Calculated properties

r2SCAN predicts that AlSi6 (Amm2) has a mass density of 2.37 g/cm^3, an E_compound − E_competing phases of 32 meV/atom, a cohesive energy E_c of 4.48 eV per atom and a DOS at the Fermi level of 0.07 per eV per atom.